Calculations on ZrO2 with a crystalline Os3Au overlayer, with 4.5 O/nm² at the interface with DFT (r2SCAN) (remark: a learned potential made the glass) yield a vacuum work function of the separated metal slab of 6.019 eV and a work of separation with slabs frozen at the interface geometry of 2.076 J m-2.
Calculations on HfSiO4 with a largely disordered Sr3Mo overlayer, with 7 O/nm² at the interface with DFT (r2SCAN) (remark: a learned potential made the glass) yield a vacuum work function of the separated metal slab of 2.635 eV.
With DFT (r2SCAN), we obtain for AlNi on amorphous ZrO2 (remark: a learned potential made the glass) a vacuum work function of the separated metal slab of 4.200 eV and a work of separation with slabs frozen at the interface geometry of 2.180 J m-2.
Calculations on Al2O3 with a crystalline Hf3TiN4 overlayer, with 2 O/nm² at the interface with DFT (r2SCAN) (remark: a learned potential made the glass) yield a vacuum work function of the separated metal slab of 4.785 eV and a work of separation with slabs frozen at the interface geometry of 3.863 J m-2.
Calculations on largely disordered TlV on amorphous Al2O3 with 2 O/nm² between them with DFT (r2SCAN) (remark: a learned potential made the glass) yield a vacuum work function of the separated metal slab of 4.068 eV and a work of separation with slabs frozen at the interface geometry of 1.704 J m-2.
Calculations on Al2O3 with a largely disordered MgZn overlayer with DFT (r2SCAN) (remark: a learned potential made the glass) yield a vacuum work function of the separated metal slab of 3.587 eV and a work of separation with slabs frozen at the interface geometry of 2.099 J m-2.
With DFT (r2SCAN), we obtain for HfO2 with a Cr overlayer (remark: a learned potential made the glass) a vacuum work function of the separated metal slab of 4.025 eV and a work of separation with slabs frozen at the interface geometry of 3.072 J m-2.
With DFT (r2SCAN), we obtain for Al2O3 with a crystalline Ta3TiN4 overlayer, with 2 O/nm² at the interface (remark: a learned potential made the glass) a vacuum work function of the separated metal slab of 5.586 eV and a work of separation with slabs frozen at the interface geometry of 1.478 J m-2.
Calculations on crystalline V on amorphous ZrO2 with 2 O/nm² between them with DFT (r2SCAN) (remark: a learned potential made the glass) yield a vacuum work function of the separated metal slab of 4.671 eV and a work of separation with slabs frozen at the interface geometry of 3.855 J m-2.
With DFT (r2SCAN), we obtain for HfO2 with an Os3Ta overlayer (remark: a learned potential made the glass) a vacuum work function of the separated metal slab of 4.486 eV and a work of separation with slabs frozen at the interface geometry of 2.676 J m-2.
With DFT (r2SCAN), we obtain for HfSiO4 with a Nb3Au overlayer (remark: a learned potential made the glass) a vacuum work function of the separated metal slab of 4.174 eV and a work of separation with slabs frozen at the interface geometry of 1.117 J m-2.
Calculations on Nb3Ni on amorphous ZrO2 with DFT (r2SCAN) (remark: a learned potential made the glass) yield a vacuum work function of the separated metal slab of 3.899 eV and a work of separation with slabs frozen at the interface geometry of 3.395 J m-2.